Co-for-Rh substitution at the coincidence-site-lattice interface of RhAl(110) with O-terminated α-quartz SiO2(0001), 1 solute per 1.25 nm², 10:6 surface unit cell match, twist angle 0°, SiO2 strain 0.9% and -1.1% | r²SCAN (remark: this method missed its lab check; an idealized interface, with no sites tried inside the SiO2; the partner has distorted; the conductor would break within itself first; the fracture surfaces are metastable; the bare oxygen-rich face may have a lower form) | Rice-Wang change in work of separation per solute atom, solute on the RhAl fracture surface (negative if embrittling) 0.53 eV | ΔW_sep (solute on the RhAl fracture surface) 0.07 J m-2
(001)-oriented polar orthorhombic Hf0.5Zr0.5O2 (space group Pca2_1) between short-circuited (110)-oriented tungsten electrodes, 8 cation planes thick, ordered alloy, bcc W strained to fit the film, abrupt single-domain model, polarization counted from cubic fluorite, with Mg in place of all the outermost cations and 1 O removed for each outermost cation at its top interface, polarized away from the top interface, planes counted from the interface that the polarization points away from | r2SCAN+rVV10 (remark: not checked against measurements; the film became distorted at an interface) | cation–anion polar displacement along the film normal in cation plane 2 0.49 angstrom | cation–anion polar displacement along the film normal in cation plane 3 0.26 angstrom | cation–anion polar displacement along the film normal in cation plane 4 0.27 angstrom | cation–anion polar displacement along the film normal in cation plane 5 0.27 angstrom | cation–anion polar displacement along the film normal in cation plane 6 0.28 angstrom | cation–anion polar displacement along the film normal in cation plane 7 0.28 angstrom
the reaction CuI* → Cu* + I* on Al-terminated θ-CuAl2(001) precovered with 15.7 Al per nm², 1.46 nm² cell | rev-vdW-DF2 (remark: this method missed its lab check on clean surfaces' barriers; the surface itself rearranges) | transition-state energy relative to the gas-phase reactant -3.41 eV | change in transition-state energy from the clean surface, with both energies relative to the gas -0.53 eV
α-cristobalite SiO2(101) surface with 4.9 single silanol groups/nm², reaction O-AlH2(NMe3)* + H2O → O-AlH(OH)(NMe3)* + H2 (co-reactant's ligand exchange; following O-H* + AlH3(NMe3) → O-AlH2(NMe3)* + H2; the grafted Al is bonded to one O of the surface), calculated in a cell of 1.63 square nanometers | HSE06-D3(BJ)//r2SCAN+rVV10 (remark: not checked against measurements) | ΔE_ads of the pre-reaction complex (negative when bound) -0.76 eV | net energy change from isolated reactants to isolated products -1.38 eV | pre-desorption reaction energy E_rxn (vs. separated reactants) -1.48 eV | energy cost of releasing the product molecule from the surface into the gas phase 0.09 eV
reaction Ru(PF3)* → Ru* + PF3* on Ru(0001) precovered with 5.9 CO per nm², 1.02 nm² of surface per periodic cell | harmonic transition-state theory on rev-vdW-DF2 (remark: this method missed its lab check on clean surfaces' barriers; a bond is so stretched that an adsorbate may be little more than its pieces; a ligand is bound by another atom than usual) | log10(kf/s⁻¹) at 200 °C 8.9 | log10(kf/s⁻¹) at 300 °C 9.5 | log10(kf/s⁻¹) at 400 °C 9.9
Ni2Si [Pnma], randomly placed Cl atoms on Si sites, 6.2 per 100 lattice sites, or 19% of the Si sites | PBEsol (remark: many defects may have changed form on relaxing) | shortest Cl–Cl distance 2.76 angstrom | shortest Cl–Si distance 2.96 angstrom | shortest Cl–Ni distance 2.14 angstrom | shortest Si–Si distance 2.84 angstrom | shortest Si–Ni distance 2.20 angstrom | shortest Ni–Ni distance 2.36 angstrom
interfacial N dangling bond backed by three Ga, with Cl added, in Si3N4 on the polar faces of Al0.25Ga0.75N, at a depth of 1.0 Å in Al0.25Ga0.75N, measured from interface 2 between its N face (000-1) and Si3N4 | HISS (remark: one site in one model; a lower structure may be missing; the passivant also bonds to other atoms; the passivant doesn't stay bonded at the defect; the defect moves or rebonds away from this site; the same calculation in HSE06 missed its lab check) | (0/-2) charge transition level above the VBM of Al0.25Ga0.75N 2.42 eV
subsurface interstitial N under the Si-terminated hexagonal MoSi2(10-11) surface, the most weakly bound atom of an adsorbed layer of 9.8 N atoms/nm² (7 per cell), with the others left on the surface, most stable site up to 2.15 Å deep | BEEF-vdW on rescaled rev-vdW-DF2 geometries (remark: the same calculation in rev-vdW-DF2 missed its lab check on pure metals; the layer reconstructs the surface, and other reconstructions may be lower; a whole plane shifted sideways, so it may depend on the slab's size) | energy relative to the adsorbed state N* -0.08 eV